Simulation summary

Compound; Symmetry; Case; Functional; Remark; Result
As vacancy close to the GaAs(110)/HfO2 interface; -; 7.1 Å into the GaAs from interface 1, the upper (110) face of GaAs against HfO2, site bonded to 4 Ga; DFT-r2SCAN; "one site in one model; shallow levels aren't counted; the defect moves or rebonds away from this site"; "stable defect charge at EF − EV = 0, with EV that of GaAs 1 e; stable charge q at the GaAs conduction-band edge Fermi level position -3 e"
gas-phase protolysis Ti(N(CH3)2)3Cp + N2H4 → Ti(N(CH3)2)2(NH2NH)Cp + HN(CH3)2; -; -; ωB97M-V//ωB97X-D3(BJ); this method missed its lab check on activation energies; singlet TS enthalpy relative to isolated reactants (T = 298 K) 65.4 kJ/mol
breaking of the germanium–oxygen bond of Ge(OH)3-OSiH3, a cluster mimicking the oxide formed from SiGe, by the F⁻ ion in water; -; explicit solvation by 4 further H2O, 1 mol dm⁻³ etchant, by an associative mechanism; ωB97M-V/SMD//B3LYP-D4; this method missed its lab check; "Gibbs free energy of the reactant complex relative to the separated reactants at 25 °C 9.2 kJ/mol; Gibbs free energy of the first transition state (Ge-F bond formation) relative to the separated reactants at 25 °C 22.2 kJ/mol; Gibbs free energy of the intermediate (adduct) relative to the separated reactants at 25 °C -4.4 kJ/mol; ΔG‡(TS2) with respect to the separated reactants for Ge–O bond scission at 25 °C 53.9 kJ/mol; Gibbs free energy of the product complex relative to the separated reactants at 25 °C 6.9 kJ/mol"
titanium nitride (TiN); Fm-3m, No. 225; (3 3 1) slab, unreconstructed vicinal of Ti-terminated (111), edge termination lowest in energy in PBEsol at midpoint chemical potentials, minimum coordination 3 (on Ti), Δn_N = +0.67 per period relative to crystal and terraces; RPBE on rescaled PBEsol geometries; not checked against measurements; E_surf (chemical potentials midway between the pure elements' limits) 2.54 J m⁻²